{"formula": "gas-phase protolysis ScCp2Cl + HCOOH → Sc(HCOO)Cp2 + HCl", "xc": "ωB97X-D3(BJ)", "newly formed Sc–O bond distance in product 1 [Å]": 2.19, "Mayer's bond order for the new scandium-oxygen bond in the first-listed product": 1.07, "Hirshfeld charge of Sc in the first product [e]": 0.45, "new H–Cl bond length in the second product [Å]": 1.28, "H–Cl Mayer bond order in the second product (new bond)": 0.99}